{"compound": "rocksalt magnesium monoxide(110) slab", "system": "17.9 Å thick film", "method": "DFT-PBEsol", "CBM depth below vacuum [eV]": 2.5, "observed": "MgO (rocksalt, Fm-3m): electron affinity 0.85 eV (300 K)"}
{"compound": "Au-Ag compound AuAg", "system": "(11-20)-oriented film, film thickness ~9 Å, {110}-oriented with respect to the parent cubic axes, Hg in place of the outermost Ag", "method": "DFT-PBE", "density of states within about 0.2 eV of the Fermi energy [states/eV per atom]": 0.317}